At the r2SCAN+rVV10 level, MgCd7Te16 [P-4] shows a cell volume per atom of 33.2 Å³ per atom. According to r2SCAN+rVV10, RhPtSb [Pnma] has a cell volume per atom of 17.0 Å³ per atom. According to r²SCAN, Hf2N [P4_2/mnm] has a cell volume per atom of 15.4 Å³ per atom. According to r2SCAN+rVV10, ThSnS [P4/nmm] has a cell volume per atom of 24.6 Å³ per atom.